Computed values

4H-gallium(II) selenide, sheet, 1 layer thick | PBEsol+D3(BJ) | cleavage energy E_cl 0.5 J/m2
tetragonal Cu2In3Ga in P-4m2, tetragonal, Sn on the In site (site 2 of 3), 1 of 12 replaced | r2SCAN+SOC | ΔE_sub 0.1 eV
monoclinic Mo2Sn3Te10 in C2/m, monoclinic | MACE-MPA-0 (machine-learned potential) (remark: doubtful: it relaxed to a cell whose proportions differ from the given one's by over 8%) | bulk elastic modulus 28 GPa
orthorhombic Zr2PtSi2Ge in Pmn21, orthorhombic | PET-OMat-S (machine-learned potential) | lowest zone-center optical phonon frequency (negative if imaginary) 83.29 cm-1
zinc-blende BeS in F-43m | GAM | theoretical E_g 3.8 eV [experimental value: band gap = 5.5 eV]
orthorhombic In2Al2GaP4As in Imm2, orthorhombic | DFT (r2SCAN) | formation energy from the elements -0.5 eV/atom
monoclinic Hf2SnS4Se2 in Cm, monoclinic, sheet, 1 layer thick | r2SCAN+D3(BJ) | formation energy from the elements -1.3 eV/atom
HfRhNi2 in P4/mmm, Ir substituting for Rh, 1 in 8 | N12 | density of states within about 0.4 eV of the Fermi energy 0.904 states/eV per atom | cell spin magnetic moment 0.051 μ_B | maximum atom-resolved spin moment 0.003 μ_B
triclinic CsSnS3 in P-1, triclinic, (110) slab, d_slab = 10.8 Å | hybrid DFT (HSE06) | surface energy σ 0.1 J/m2
L12 Pd3Ag, (111) slab, d_slab = 11.3 Å | vdW-DF-cx (remark: doubtful: it includes the strain energy of another functional's geometry) | surface energy σ 1.7 J/m2
orthorhombic SnSiO4 in Cmmm, orthorhombic, (010) slab, d_slab = 12.9 Å | PBEsol+D3(BJ) (remark: doubtful: it includes the strain energy of another functional's geometry) | surface energy σ 1.6 J/m2
tetragonal MgIrGe in P4/nmm, tetragonal, (100) slab, d_slab = 10.2 Å | DFT (r2SCAN) | surface energy σ 1.3 J/m2
FrTlCl3, (110) film, about 8 Å thick | DFT (PBEsol) | IP 6.4 eV
Bi5SbTe9 in P3m1, neutral Te vacancy (site 5 of 9), 45-atom cell | SOGGA | theoretical largest energy gap near the Fermi level 0.314 eV | theoretical ε(lowest unoccupied) − ε(highest occupied) 0.314 eV
Si7C5Ge2 in Imm2, Sb substituting for Ge, 1 in 4 | DFT-LDA (remark: doubtful: it includes the strain energy of another functional's geometry) | ΔE_sub 1.3 eV
trigonal MnPd2O6 in P-31m, trigonal, sheet, 2L | DFT (r2SCAN) | maximum atom-resolved spin moment 2.874 μ_B